Simulation summary

formula	space group	case	functional	remark	result
hexafluoroacetylacetone (enol) adsorbed on GaN(0001), with OH on three in four of the top Ga atoms and H2O on the rest	-	coverage 0.95 per nm², intact	rev-vdW-DF2//r²SCAN+rVV10	not checked against measurements; the slab has an unscreened polarization field; the surface is metastable, as it has a lower form; at best metastable, as a reacted form is lower in r2SCAN+rVV10	energy of adsorption, negative when adsorption is favorable -0.60 eV
rhombohedral ZnInGaO₄ (zinc indium gallium oxide)	R3m	Mn_Zn, ordered model, charge +3, 2 unpaired electrons, no free-carrier scattering, averaged over directions	r²SCAN + T-matrix and Boltzmann transport	this method missed its lab check on dopants that give free carriers; the defect's scattering is probably a little low; leaves out scattering by the defect's spin or reorientation; the real, disordered material conducts heat much less well	critical defect concentration for a 10% drop in κL at 300 K 1.3e+19 per cm³; critical defect concentration for a 50% drop in κL at 300 K 3.1e+20 per cm³
regular Si-O bond near the interface of HfSiO₄ on Si(001)	-	0.1 Å into the Si from interface 1, the upper (001) face of Si against HfSiO4, total charge 0, reaction: Si-O + H2 → Si-H + H-O	RPBE	one path at one site in one model; not checked against measurements	relative energy of the initial state (zero: separated neutral site and H₂ gas molecule) 0.52 eV; saddle-point energy relative to the neutral site and H₂ at infinite separation 2.65 eV; ΔEFS vs. neutral site + H₂(g) 1.62 eV
gaseous Ir(cod)(C5H5)	-	from the crystal with space group P21/c, 4 formula units per primitive cell, hypothetical packing copied from the Co analogue	rev-vdW-DF2	-	lowest harmonic wavenumber 18 cm-1
alpha-quartz O₂Si	P3₂21	Naᵢ-Mg_Si complex, charge 0, spin 1/2, about C1 symmetry, nucleus: Si with 4 O at 1.60 to 1.64 Å, 1.64 Å from the atom with the most spin	PBEsol on HSE06 geometries	the isotropic part lacks core polarization	²⁹Si isotropic hyperfine coupling constant 16.3 MHz; ²⁹Si anisotropic hyperfine parameter b (with A∥ = a + 2b) -1.28 MHz
gas-phase conversion of WBr₅ to W(HCOO)Br₄ via protonolysis by HCOOH with release of HBr	-	-	ωB97X-D3(BJ)	-	W–Br bond distance (reacting bond, first reactant) 2.39 Å; Mayer bond order of the reacting W-Br bond in the first reactant 1.20; Hirshfeld atomic charge on tungsten in reactant 1 0.39 e; reacting H-O bond distance in reactant 2 0.97 Å; MBO of the reacting H–O bond in reactant 2 0.95
unsupported 6-cation-layer (001) slab cleaved from ferroelectric o-ZrO₂ (Pca21)	-	polar axis c, 1×2 cell, with 2 × (OH⁻ added on the positive face and H⁺ added on the negative face), doped with 1 Be for Zr and 1 O vacancy per 53 Å² cell, dopants in the middle layers	LDA on r²SCAN+rVV10 geometries	not checked against measurements; includes a rearrangement of a face; sensitive to the arrangement of H; its sign can depend on which middle layer the dopants took	vacuum-level offset of the doped film minus that of the undoped film (positively polarized surface relative to negatively polarized surface) -1.48 eV
gallium vacancy near the heterointerface of pseudomorphic Al₀.₅Ga₀.₅N grown on GaN(0001)	-	1.6 Å into the Al0.5Ga0.5N from interface 1, the Ga face, (0001), of GaN against Al0.5Ga0.5N, at a site bonded to 4 N	hybrid DFT (HSE06)	one site in one model	total spin magnetic moment (q = -3) 0.00 μ_B; closest N–N distance across the vacancy at charge -3 3.52 Å
GaP (gallium phosphide)	-	Hᵢ-O_P complex, charge +1, spin 1/2, about Cs symmetry, nucleus: P with 4 Ga at 2.33 to 2.36 Å, 2.33 Å from the atom with the most spin, mean of 2 alike	r²SCAN on HSE06 geometries	this charge is never the stable one; the isotropic part lacks core polarization	isotropic ³¹P hyperfine coupling constant 56.6 MHz; anisotropic part of the ³¹P hyperfine tensor, (A∥ − a_iso)/2 15.7 MHz
a-In–Ga–Zn–O with cation ratio In:Ga:Zn = 2:3:1	-	In atom (bonded to 6 O; 3.77 Å from the defect) at interstitial H (charge +1; as a hydroxyl; nearest metals Ga at 2.4 Å, Ga at 2.7 Å, Ga at 2.7 Å, Ga at 3.4 Å and In at 3.5 Å)	LAK on r²SCAN geometries	such values missed their lab check, which had only other elements; a learned potential made the glass	¹¹⁵In C_Q -298 MHz
Ga substituting for As near the pseudomorphic In₀.₅Ga₀.₅As/InP(001) interface	-	9.6 Å into the In0.5Ga0.5As from interface 2, at a site bonded to 2 Ga + 2 In	DFT (r2SCAN)	one site in one model; shallow levels aren't counted	stable charge state across the In₀.₅Ga₀.₅As band gap 0.00 e
electron-induced cleavage of a free Cr(CO)₄(OH₂) molecule into neutral Cr(CO)₃(OH₂), the CO⁺ fragment ion and 2 outgoing electrons	-	-	r²SCAN-D4//ωB97X-D3(BJ)	not checked against measurements	thermodynamic threshold (T = 0 K) 15.61 eV